DFT results

r2SCAN gives Li2ZrTeO6 (R3) (at 600 K) an a-axis lattice thermal conductivity of 3.7 W/(m·K), a lattice thermal conductivity κl in the b direction of 3.7 W/(m·K) and a lattice thermal conductivity along the c axis of 3.8 W/(m·K).